Simulation summary

Task: estimate the PBEsol result for antipolar orthorhombic (Pbca) ZrO2 (clamped to the polar phase's (001) plane at 0% biaxial strain, in its own lowest orientation) (remark: not checked against measurements).
Answer: smallest of the three pseudocubic lattice parameters 5.025 Å, b_pc (a_pc ≤ b_pc ≤ c_pc) 5.051 Å and largest of the three pseudocubic cell lengths 5.257 Å

Task: estimate the RPBE//rev-vdW-DF2 result for PH2(a) → PH(a) + H(a) on RhAl(110)-Al/Rh.
Answer: activation energy from the adsorbed reactant 0.46 eV

Task: estimate the ωB97M-V//ωB97X-D3(BJ) result for the gas-phase protolysis CoCp2 + HI → CoCpI + CpH (remark: this method missed its lab check on activation energies).
Answer: transition-state enthalpy at 298 K (relative to the separated reactants, doublet path, step 2 of 2) 63.7 kJ/mol

Q: What does PBE0-D3(BJ)//ωB97X-D3(BJ) give for the gas-phase dissociative ionization e⁻ + Mg(SMe)2 → Mg(SMe) + SMe⁺ + 2 e⁻ (remark: not checked against measurements)?
A: The E_th (thermochemical, 0 K) is 12.16 eV.

Task: estimate the rev-vdW-DF2 result for H2 on the (111) surface of iridium precovered with 16.5 silicon atoms per nm² (1.03 nm² of surface per periodic cell) (remark: the surface itself rearranges; the layer has a lower arrangement that the search missed; the layer is metastable).
Answer: net Bader charge of the adsorbate -0.01 e, change in work function due to adsorption 0.16 eV and maximum harmonic vibrational wavenumber of the adsorbate 4265 cm-1

Task: estimate the r2SCAN on r2SCAN+rVV10 geometries result for a surface Hf atom (bonded to 7 O, and to Cl of the adsorbate; 1.5 Å below the adsorbate-free surface's top heavy atom) beside the adsorbed product of the step HfCl3* → HfCl2* + Cl* (earlier: HfCl4 dissociates at its bond to Cl) on clean monoclinic HfO2(-111) surface (0.76 nm⁻² coverage) (remark: the product may have lower forms).
Answer: ground-state partial charge on Hf from Bader analysis 2.62 e and net Bader charge of the core-ionized hafnium atom, core-hole charge included 2.74 e

Task: estimate the rev-vdW-DF2 result for Y single atom on a free-standing 1H-TaS2 monolayer with a single O-for-S substitution in the top S layer (TS for passing through the sheet).
Answer: atom height above the monolayer mid-plane -0.86 Å, net Bader charge of Y 1.85 e, atomic moment of yttrium by Hirshfeld analysis 0.00 μB, total magnetization 0 μB, shortest Y-O distance 2.29 Å and shortest Y-S distance 2.48 Å

Q: What does HSE06 ΔSCF on r2SCAN+rVV10 geometries give for a C atom (in C2H10HfN3; bonded to 3 H and N; one of 2 alike) of the adsorbed product of the step N-Hf(NH2)(NMe2)2* + NH3 → N-Hf(NH2)2(NMe2)* + HNMe2 (earlier: Hf(NMe2)4 binds at N-H and loses NMe2 as HNMe2, then NH3 replaces the grafted group's NMe2 with NH2, releasing HNMe2) on NH2/NH-terminated β-Si3N4(0001) with 6.0 NH2 nm⁻² and 6.0 NH nm⁻² (0.67 nm⁻² coverage) (remark: its lab check passed, but had no case like this; the product may have lower forms)?
A: The C 1s core-level binding energy (CLBE, from the surface's pre-adsorption vacuum level, aligned to one measured peak) is 289.13 eV.